DFT results

crystal	symmetry	case	functional	shortest O-Co distance [Å]
cobalt	Fm3̄m, #225	Cu_Co-O_i pair, supercell of 108 sites, pair distance 3.05 Å, 3 shared host neighbours, O with 6 neighbouring Co	r2SCAN	1.92